Task: estimate the DFT (PBEsol) result for a (100) film of NbPd (about 9 Å thick (on the ordered crystal's own axes)).
Answer: average DOS within approximately ±0.2 eV of the Fermi level 1.037 states/eV per atom

Q: What does r2SCAN meta-GGA give for Pt2PdNi4 (R3m, no. 160)?
A: The ΔHf is 0.01 eV per atom.

Task: estimate the DFT (PBEsol) result for a (111) slab of Cs2UBr6 (Fm-3m, no. 225) (6.4 Å slab).
Answer: mean nearest-neighbour distance 2.963 angstrom, film thickness measured between the outermost atomic centers 3.175 angstrom and min. internuclear distance 2.756 angstrom

Task: estimate the DFT (PBEsol) result for a (10-10) slab of Y3Rh2PdIn3 (P-62m, no. 189) (6.5 Å slab).
Answer: work function φ 3.29 eV

Task: estimate the DFT (PBEsol) result for Au6Ag15Zn10Ni2 (Cm, no. 8) (closely spaced impurity pair).
Answer: average DOS within approximately ±0.4 eV of the Fermi level 0.350 states/eV per atom

Task: estimate the PBEsol+DMFT result for Mn3Ni (I4/mmm, no. 139).
Answer: theoretical band gap 0.00 eV

Task: estimate the PET-OMat-S+D3(BJ) (machine-learned potential) result for HfSe2 (C2/m, no. 12).
Answer: V/N 24.6 Å³ per atom

Q: What does r2SCAN meta-GGA give for a (010) slab of Ni3Si4 (C2/m, no. 12) (3.6 Å slab)?
A: The mean nearest-neighbour distance is 2.279 angstrom, the film thickness measured between the outermost atomic centers is 2.575 angstrom and the min. internuclear distance is 2.261 angstrom.